1. orthorhombic yttrium telluride (Y2Te3) (Fddd, no. 70), (001) surface, 19.3 Å thick: DFT-HSE06 mean distance to the nearest neighbour 3.021 Å, distance between the film's outermost nuclei 17.53 Å, shortest distance between two atoms 2.941 Å
2. tetragonal BeSiSb2 (110) (I-42d, no. 122), 8.2 Å thick: DFT-r2SCAN mean distance to the nearest neighbour 2.465 Å, distance between the film's outermost nuclei 6.753 Å, shortest distance between two atoms 2.400 Å
3. monoclinic intermetallic CoAu5In4 (010) (Cm, no. 8), 8.8 Å thick: DFT-PBEsol mean distance to the nearest neighbour 2.667 Å, distance between the film's outermost nuclei 7.175 Å, shortest distance between two atoms 2.566 Å
4. tetragonal intermetallic Ag5Ga4 (110) (I4/mmm, no. 139), 7.0 Å thick: DFT-r2SCAN mean distance to the nearest neighbour 2.821 Å, distance between the film's outermost nuclei 4.855 Å, shortest distance between two atoms 2.809 Å